Computed values

Co2CuTi in P4/mmm, No. 123 | DFT-LDA | cell volume per atom: 11 Å3/atom
Co2Ge3La2Si3 in Pmm2, No. 25, 1 + 1 superlattice | DFT (PBEsol) | cell volume per atom: 17 Å3/atom
CoMnNi2 in P4/mmm, No. 123 | TM | calculated energy band gap: 0.0 eV
Al2Au2HfNi2Zr in P-3m1, No. 164, 2 + 2 superlattice | r2SCAN meta-GGA | theoretical density: 10.62 g/cc | average nearest-neighbor distance ⟨dNN⟩: 2.550 angstrom | lattice parameter a: 4.247 angstrom | c: 16.72 angstrom | mean nearest-neighbour distance of Zr: 2.547 angstrom | mean nearest-neighbour distance of Hf: 2.505 angstrom
CZr4 in Pm-3m, No. 221 | HSE06 hybrid DFT | DOS within ~0.4 eV of EF: 0.908 states/eV per atom
MnS2 in P63/mmc, No. 194 | rev-vdW-DF2 | theoretical density: 4.145 g/cc | average nearest-neighbor distance ⟨dNN⟩: 2.272 angstrom | lattice parameter a: 3.079 angstrom | c: 11.62 angstrom | mean interatomic distance between manganese and its 6 nearest neighbouring atoms: 2.272 angstrom [experiment: MnS2 (hauerite, Pa-3): density = 3.444 g/cm³ (calculated from cell, X-ray)]
AuCr3 in Pm-3n, No. 223 | SevenNet-0 (machine-learned potential) | bulk modulus: 183 GPa
Ag2SnAsSe4 in P1 | PET-OMAD-S (machine-learned potential) | bulk modulus: 45 GPa
Au3Mo in I4/mmm, No. 139 | r²SCAN-L | DOS within ~0.4 eV of EF: 0.745 states/eV per atom | spin polarization near the Fermi level: 22.45 % | maximum local spin moment: 1.057 μ_B
Mo3Ir in Pm-3n | HSE06 hybrid DFT | formation energy per atom: -0.1 eV per atom
NaSe2Tb in R-3m, No. 166 | PET-OMat-S (machine-learned potential) | cell volume per atom: 26 Å3/atom
LiPSr in P-6m2, No. 187 | PET-OMat-S (machine-learned potential) | C44: 18.54 GPa | Hill-averaged Poisson ratio: 0.227 | isotropic aggregate VP: 5.044 km/s | polycrystalline transverse sound velocity: 2.998 km/s | Debye temperature ΘD from the average sound velocity: 349.6 K